Computed values

When defect complex of an oxygen vacancy and an added nitrogen atom near the a-HfO$_{2}$/a-InGaZn$_{4}$O$_{7}$ heterointerface (a-HfO$_{2}$ side of interface 1, d = 1.0 Å) is calculated with r2SCAN (remark: one site in one model; shallow levels aren't counted; includes a wider rearrangement of the stack; a more oxidized form may be more stable), the stable defect charge at E$_{F}$ − E$_{V}$ = 0, with E$_{V}$ that of a-InGaZn$_{4}$O$_{7}$ is 5 e.